compound	space group	case	functional	remark	substitution energy [eV]
SmAgCu4	F-43m	Au_Ag, 1 in every 4 substituted	PET-OMat-S (machine-learned potential)	not the ground state	-0.61
ordered Ge0.25Si0.75	P3m1	Al_Ge, (0001)-oriented, in-plane biaxial strain of -1.5%, 1 of 9 sites doped	PBE	-	0.60
Al2Cu	Immm	B_Al, 1 in every 18 substituted	LDA	doubtful: it includes the strain energy of another functional's geometry	1.21
C15 ScAl2	Fd-3m	Mg_Sc, 1 in every 8 substituted	PET-MAD-S 1.6 (machine-learned potential)	-	1.36
Mg5ZnO6	P2/m	Sb_Zn, 1 in every 4 substituted	MACE-MPA-0 (machine-learned potential)	-	4.51
kesterite-type Cu2ZnSnS4	-	Sb_Sn, 1 in every 4 substituted	PBE	doubtful: it includes the strain energy of another functional's geometry	1.15
SiGe2N4	P1	In_Ge (site 6 of 8), 1 in every 8 substituted	LDA	doubtful: it includes the strain energy of another functional's geometry	3.40
ZnSiO3	R32	Cd_Zn, 1 in every 8 substituted	r2SCAN	doubtful: it includes the strain energy of another functional's geometry	1.68
ordered Zr0.5Ti0.5S1.5Se0.5	P3m1	Bi_Se, 1 in every 4 substituted	LDA	doubtful: it includes the strain energy of another functional's geometry	1.85
BiSbTe2	P3m1	In_Sb (site 3 of 3), 1 in every 9 substituted	PBE	doubtful: it includes the strain energy of another functional's geometry	0.37
ordered Sn0.25Si0.75C	P-43m	Bi_Sn, 1 in every 8 substituted	LDA	doubtful	2.90
ordered AlP0.5As0.25Sb0.25	Pm	Se_As, 1 in every 4 substituted	r2SCAN	doubtful	0.44